First-principles data

According to DD-PBE0 on HSE06 geometries, Cl_Si in Si (charge 0, spin 1/2, about C1 symmetry, nucleus: Si with 4 Si at 2.35 to 2.36 Å, 6.81 Å from the atom with the most spin) (remark: may be spin-contaminated; rough, as it's sensitive to the k-mesh; the isotropic part lacks core polarization) has an isotropic HFCC of ²⁹Si of 25.8 MHz and a silicon-29 dipolar hyperfine coupling constant (A∥ − A_iso)/2 of 1.74 MHz.
At the r2SCAN+rVV10//rev-vdW-DF2 level, adsorbed CHCHCCHCH on Al-terminated NiAl(100) (remark: the same calculation in rev-vdW-DF2 missed its lab check) shows a formation energy ΔEf with respect to gaseous CH4 and H2 of 4.24 eV.
At the DLPNO-CCSD(T)/CBS//B3LYP-D4 plus ωB97M-V/SMD solvation level, the aqueous cleavage of the Si-P bond of Si(OH)3-PH2 (a cluster model of phosphorus-doped silicon) by water (3 further explicit waters, in pure water, associative path) (remark: this method missed its lab check) shows a G(product complex) − G(separated reactants) at 25 °C of -70.3 kJ/mol.
According to r2SCAN+rVV10//rev-vdW-DF2, SiH3N(CH3)2* → N(CH3)2* + SiH3* on Si-terminated CoSi2(111) with 16.1 preadsorbed Si atoms/nm² (supercell area of 1.12 nm²) (remark: the same calculation in rev-vdW-DF2 missed its lab check on clean surfaces' barriers) has a reaction barrier measured from the adsorbed reactant of 0.43 eV and an Ea,app (from the gas-phase reactant) of -0.57 eV.
According to DFT-HSE06, the (C_O + Cu_i) complex in baddeleyite-type HfO2 (defect charge 0, S = 1/2, O position (4 × Hf, d_avg = 2.20 Å), ~C1 point symmetry) has a total net spin on carbon atoms of 0.62 electrons, a total net spin on copper atoms of 0.11 electrons, a total net spin on hafnium atoms of 0.10 electrons and a total net spin on oxygen atoms of 0.17 electrons.
At the r2SCAN+rVV10 level, the reaction O-WCl4* + H2O → O-WCl3(OH)* + HCl (co-reactant's ligand exchange; following O-H* + WCl5 → O-WCl4* + HCl; the grafted W is bonded to one O and one OH of the surface) on amorphous InGaZnO4 with 6.9 OH/nm² (1.16 nm² supercell) (remark: one patch of a glass that a learned potential made; the reference surface relaxed to a lower form; the starting fragment isn't quite the equation's) shows a ΔZPE‡ (transition state minus adsorbed state) of -0.09 eV, a zero-point energy correction to the transition-state energy relative to the separated reactants of 0.05 eV and a ΔZPE_ads before reaction of 0.14 eV.
According to r2SCAN ΔSCF, an In atom (with a share of the trapped electrons; neighbours O at 2.10, 2.15, 2.19, 2.33 and 2.60 Å; nearest metal In at 3.10 Å; 1.85 Å from the defect) at an O vacancy (charge 0; the missing O was bonded to 3 In; nearest metals In at 1.7 Å, In at 1.8 Å, In at 2.1 Å, In at 3.5 Å and In at 3.8 Å) in non-crystalline In-Zn oxide of metal composition In:Zn = 5:1 (remark: not checked against measurements; a learned potential made the glass; it may ionize in a larger cell) has an In 3d chemical shift in binding energy, referenced to the average of all In sites in the defect-free film of -0.26 eV.
According to DFT-HSE06, Ga vacancy near the pseudomorphic Al0.5Ga0.5N/GaN(0001) interface (3.5 Å into the Al0.5Ga0.5N from interface 2, the N face, (000-1), of GaN against Al0.5Ga0.5N, at a site bonded to 4 N, Fermi level at the VBM of GaN, against α-Ga) (remark: one site in one model; a broken-symmetry spin state; a hybrid's energy for a metal is a doubtful reference; not checked against measurements) has an E^f (q = +1) of 7.31 eV.
According to RPBE//rev-vdW-DF2, the reaction MoH2(Cp)* → MoH2* + (Cp)* on Si-terminated Mo5Si3(110) (remark: this method puts whole depositions too far uphill) has a reaction energy with each species adsorbed separately of 2.30 eV.
According to RPBE//rev-vdW-DF2, the reaction Ir(hfac)(CO)2* → Ir(hfac)(CO)* + CO* on Ir(111) precovered with 23.0 B per nm² (1.61 nm² cell, hfac: hexafluoroacetylacetonate) (remark: the surface itself rearranges; the layer rearranges into a higher form than its reference, and a lower one may exist; the layer has a lower arrangement that the search missed; the search may have missed a lower arrangement of the layer) has a reaction barrier measured from the adsorbed reactant of 0.86 eV.
At the DFT-PBEsol level, the band of the Si-O stretch of OH bonded to Si (mixed with the bend of OH bonded to Si; motion of the slab's own bonds; the higher in wavenumber of 2 such; 3 modes per cell) at the reacting site after the step O-H* + HfCp2Me2 → O-Hf(C5H5)2Me* + CH4 on α-cristobalite SiO2(101) surface with 4.9 single silanol groups per nm² (1.6 nm² surface cell) (remark: such values missed their lab check in r2SCAN+rVV10; the product may have lower forms) shows an intensity-weighted band centre (harmonic) of 965 cm⁻¹.
At the r2SCAN ΔSCF on r2SCAN+rVV10 geometries level, a surface O atom (bonded to 3 Al, and to Ti of the adsorbate; 2.6 Å below the adsorbate-free surface's top heavy atom; one of 3 alike) beside the adsorbed product of the step O-H* + Ti(OiPr)4 → O-Ti(OiPr)3* + iPrOH on chlorine-passivated α-Al2O3(0001), 5.1 terminal Cl + 5.1 bridging OH per nm² (surface coverage 0.73 nm⁻²) (remark: its lab check passed, but had no case like this; the product may have lower forms) shows a binding energy Eb of the oxygen 1s level with respect to the vacuum level of the surface without adsorbates (calibrated to one measured line) of 538.36 eV, an O 1s BE shift from the substrate signal of 0.24 eV, an initial-state contribution to the substrate-referenced oxygen 1s binding-energy shift of 0.62 eV and a final-state (screening) contribution to the O 1s binding energy shift from the substrate line of -0.38 eV.